Calculated properties

DFT-HSE06 predicts that Al2B3P4As (space group R3m) (-3% biaxial strain in the (0001) plane, other dimensions held) has a calculated band gap of 0.48 eV.
r2SCAN+rVV10 predicts that monoclinic MnSnS4 (space group P2/m) (spins alternating (010) planes) has a calculated band gap of 0.33 eV.
rigid-ion Morse (force field) gives Ca3SnO5 (space group I4/mcm) (remark: without LO-TO splitting) a top optical phonon of 830 cm-1.
DFT-HSE06 gives Ag4TeO4S (space group P213) (at 10 GPa) a calculated band gap of 2.19 eV.
MS1 gives BiSbO2Se (space group Cmmm) (-2.25% biaxial strain in the (001) plane) a volume of 17.3 Å³/atom.
DFT-PBEsol predicts that chalcopyrite CuBSe2 (-1.5% biaxial strain in the (001) plane) has a mean electron mass of 0.43 m_e.
MACE-MPA-0 (machine-learned potential) gives monoclinic Pd2PtCd2O8 (space group C2/m) an energy of formation of -0.78 eV/atom.
PET-OMat-S (machine-learned potential) gives rhombohedral LaPt5 (space group R3m) an energy of formation of -0.60 eV/atom.
rev-vdW-DF2 gives InAlSb2 (space group R3m) (-1% biaxial strain in the (0001) plane) a calculated band gap of 0.18 eV.
DFT-r2SCAN predicts that hexagonal La2Cu2PbSn (space group P-6m2) (+1.6% biaxial strain in the (0001) plane, other dimensions held) has a mean distance to the nearest neighbour of 2.934 Å, a shortest distance from Pb to its first shell of neighbours of 2.700 Å and a longest distance from Pb to its first shell of neighbours of 2.700 Å.
DFT (LDA) gives tetragonal ordered GaTe0.5S0.5 (space group P4/mmm) a density of states within about 0.2 eV of the Fermi level of 0.351 states/eV per atom and a mean Fermi velocity of 8.610 10⁵ m/s.
DFT-PBEsol predicts that Ba3Pb5O8 (space group I4mm) has a mean electron mass of 1.18 m_e.